## Fm-3m Cu(110) on Pnma ScAlO3(100)
r2SCAN+rVV10 results
remark: this method failed a lab check: work of separation
work of separation: 1.42 J/m²

## Pm-3m TmTl(100) on P63/mmc YSF(10-10)
r2SCAN+rVV10 results
remark: this method failed a lab check: work of separation
work of separation: 1.49 J/m²

## interface between Pb(111) and HfO2(101) (tetragonal zirconia type)
r2SCAN+rVV10 results
remark: this method failed a lab check: a work of adhesion's change between two substrates
work of separation: 0.440 J/m²
work of adhesion (at most twice the metal's surface energy): 0.441 J/m²
contact angle: 93.0 degrees

## Pnma Pd3B(010) on P63/mmc Ru(10-11), lattice match 2
r2SCAN+rVV10 results
work of separation: 3.96 J/m²
shortest distance across: 2.64 Å
contact potential: -0.648 eV

## Pnma MoO3(100) on Fm-3m Ar(110)
r2SCAN+rVV10 results
work of separation: 0.112 J/m²
shortest distance across: 3.16 Å
interface dipole: 0.126 eV

## I4/mmm TiAl3(001) on Fm-3m Co2FeAl(110)
r2SCAN+rVV10 results
work of separation: 3.98 J/m²
shortest distance across: 2.39 Å
contact potential: -0.576 eV

## Pnma Ru2Si(001) on Fm-3m Ir(110)
r2SCAN+rVV10 results
work of separation: 6.02 J/m²
shortest distance across: 2.43 Å
contact potential: -0.389 eV

## interface between Re(0001) and N-ended ε-Fe2N-structured Ta2N(11−21)
r2SCAN+rVV10 results
work of separation: 3.61 J/m²
work of adhesion (at most twice the metal's surface energy): 3.61 J/m²
contact angle: 82.8 degrees
spacing: 1.39 Å

## P-62m NaO(10-10) on Pnma GeSe(001)
r2SCAN+rVV10 results
work of separation: 0.631 J/m²
shortest distance across: 1.96 Å
interface dipole: -1.64 eV

## Pnma MoO3(100) on Fm-3m BaF2(111)
r2SCAN+rVV10 results
work of separation: 0.255 J/m²
shortest distance across: 2.84 Å
interface dipole: 0.0247 eV

## P6/mmm La10Si8O3(10-10) on Pnma PdSi(011)
r2SCAN+rVV10 results
work of separation: 2.34 J/m²
shortest distance across: 2.28 Å
contact potential: -1.87 eV

## Fm-3m Pt(111) on 4H SiC(11-20)
r2SCAN+rVV10 results
remark: this method failed a lab check: work of separation
work of separation: 4.24 J/m²

## I-42d CuAlS2(110) on Fm-3m KBr(110)
r2SCAN+rVV10 results
work of separation: 0.406 J/m²
shortest distance across: 2.37 Å
interface dipole: 1.41 eV

## Fm-3m Ag(111) on R-3m UO2F2(0001)
r2SCAN+rVV10 results
remark: this method failed a lab check: work of separation
work of separation: 0.507 J/m²

## Im-3m Mo(110) on F-43m GaP(110)
r2SCAN+rVV10 results
remark: this method failed a lab check: work of separation
work of separation: 3.01 J/m²

## P-3m1 TiS2(0001) on F-43m BAs(111)B
r2SCAN+rVV10 results
work of separation: 0.737 J/m²
shortest distance across: 1.97 Å
interface dipole: 1.03 eV

## Pa-3 MgTe2(110) on F-43m InP(110)
r2SCAN+rVV10 results
work of separation: 0.768 J/m²
shortest distance across: 2.49 Å
interface dipole: -0.117 eV

## I4/mmm In(110) on Pmmn RuB2(110)
r2SCAN+rVV10 results
work of separation: 1.87 J/m²
shortest distance across: 2.35 Å
contact potential: -1.29 eV

## Cmc21 Bi2GeO5(110) on Pnma LaAsTe(100)
r2SCAN+rVV10 results
work of separation: 1.22 J/m²
shortest distance across: 2.37 Å
interface dipole: 0.406 eV

## I4/mcm Fe2B(001) on Pna21 ZnSiN2(010)
r2SCAN+rVV10 results
remark: this method failed a lab check: work of separation
work of separation: 3.17 J/m²

## I41md NbP(101) on Fm-3m Au(111)
r2SCAN+rVV10 results
work of separation: 2.43 J/m²
shortest distance across: 2.36 Å
contact potential: -0.868 eV

## Fm-3m Au(111) on I4/mcm KN3(100), lattice match 2
r2SCAN+rVV10 results
remark: this method failed a lab check: work of separation
work of separation: 0.451 J/m²

## interface between Cr(110) and Ti-ended 211 MAX-structured Ti2AlN(0001)
r2SCAN+rVV10 results
work of separation: 4.69 J/m²
work of adhesion (at most twice the metal's surface energy): 4.69 J/m²
contact angle: 60.2 degrees
spacing: 2.37 Å

## Fm-3m SnTe(110) on P2/c MgWO4(010)
r2SCAN+rVV10 results
work of separation: 0.308 J/m²
shortest distance across: 2.92 Å
interface dipole: -0.0668 eV